Computed values

## tetragonal LaNiAuAl₂ [P4/nmm, #129]
r2SCAN results
bare conduction-electron plasma energy Ep: 4.20 eV
lowest of the three principal unscreened plasma energies: 3.14 eV
ħω of the lowest plasmon: 13.22 eV
quasi-static Q_LSPR (−ε1/ε2) at 633 nm: 0.29
solar absorptivity of the opaque material: 40 %
T_vis of a 10 nm film: 33 %

## monoclinic Ca₂Ni₂Si [C2/c, #15]
r2SCAN results
bare conduction-electron plasma energy Ep: 3.40 eV
lowest of the three principal unscreened plasma energies: 1.66 eV
ħω of the lowest plasmon: 12.82 eV
quasi-static Q_LSPR (−ε1/ε2) at 633 nm: 0.23
solar absorptivity of the opaque material: 43 %
T_vis of a 10 nm film: 32 %

## LaAgIn2 [Cmcm]
r2SCAN results
bare conduction-electron plasma energy Ep: 3.34 eV
lowest of the three principal unscreened plasma energies: 2.98 eV
ħω of the lowest plasmon: 11.59 eV
quasi-static Q_LSPR (−ε1/ε2) at 633 nm: 0.17
solar absorptivity of the opaque material: 42 %
T_vis of a 10 nm film: 22 %

## tetragonal Ag₉InGa₂ [P4/mmm, #123]
r2SCAN results
bare conduction-electron plasma energy Ep: 7.91 eV
lowest of the three principal unscreened plasma energies: 7.66 eV
quasi-static Q_LSPR (−ε1/ε2) at 633 nm: 3.5
solar absorptivity of the opaque material: 15 %
T_vis of a 10 nm film: 42 %
hyperbolic bandwidth: 0.00 eV

## monoclinic Ti₂Ni₂Cu₃ [C2/m, #12]
r2SCAN results
bare conduction-electron plasma energy Ep: 3.49 eV
lowest of the three principal unscreened plasma energies: 2.22 eV
ħω of the lowest plasmon: 13.10 eV
solar absorptivity of the opaque material: 46 %
T_vis of a 10 nm film: 16 %
hyperbolic bandwidth: 0.00 eV

## orthorhombic Mg₆RhIr [Pmm2, #25]
r2SCAN results
bare conduction-electron plasma energy Ep: 4.84 eV
lowest of the three principal unscreened plasma energies: 4.41 eV
ħω of the lowest plasmon: 13.88 eV
quasi-static Q_LSPR (−ε1/ε2) at 633 nm: 0.35
solar absorptivity of the opaque material: 36 %
T_vis of a 10 nm film: 26 %

## Ni2PtGe [I4/mcm]
r2SCAN results
bare conduction-electron plasma energy Ep: 1.99 eV
lowest of the three principal unscreened plasma energies: 1.83 eV
ħω of the lowest plasmon: 17.87 eV
quasi-static Q_LSPR (−ε1/ε2) at 633 nm: 0.25
solar absorptivity of the opaque material: 37 %
T_vis of a 10 nm film: 17 %

## orthorhombic Sc₂TiNiIr₂Al₃ [Amm2, #38]
r2SCAN results
bare conduction-electron plasma energy Ep: 2.87 eV
lowest of the three principal unscreened plasma energies: 2.52 eV
ħω of the lowest plasmon: 15.20 eV
solar absorptivity of the opaque material: 43 %
T_vis of a 10 nm film: 23 %
hyperbolic bandwidth: 0.00 eV

## orthorhombic SrMgCu₁₀ [Pmmm, #47]
r2SCAN results
bare conduction-electron plasma energy Ep: 5.52 eV
lowest of the three principal unscreened plasma energies: 4.80 eV
ħω of the lowest plasmon: 7.77 eV
quasi-static Q_LSPR (−ε1/ε2) at 633 nm: 1.1
solar absorptivity of the opaque material: 27 %
T_vis of a 10 nm film: 36 %

## hexagonal Au₇Al₃ [P6₃mc, #186]
r2SCAN results
bare conduction-electron plasma energy Ep: 4.98 eV
lowest of the three principal unscreened plasma energies: 4.44 eV
quasi-static Q_LSPR (−ε1/ε2) at 633 nm: 0.57
solar absorptivity of the opaque material: 29 %
T_vis of a 10 nm film: 21 %
hyperbolic bandwidth: 0.00 eV

## hexagonal In₂Se [P6₃/mmc, #194]
r2SCAN+rVV10 results
bare conduction-electron plasma energy Ep: 3.38 eV
lowest of the three principal unscreened plasma energies: 3.31 eV
ħω of the lowest plasmon: 12.75 eV
solar absorptivity of the opaque material: 47 %
T_vis of a 10 nm film: 16 %
hyperbolic bandwidth: 0.00 eV

## tetragonal La₃Pt₂B₂N₃ [I4/mmm, #139]
r2SCAN results
bare conduction-electron plasma energy Ep: 3.68 eV
lowest of the three principal unscreened plasma energies: 2.79 eV
ħω of the lowest plasmon: 11.72 eV
solar absorptivity of the opaque material: 60 %
T_vis of a 10 nm film: 57 %
hyperbolic bandwidth: 0.00 eV